First-principles data

Ag3La4Pd [P4/mmm] was studied in HSE12s, where its N(E) within ~0.2 eV of E_F equals 0.856 states/eV per atom.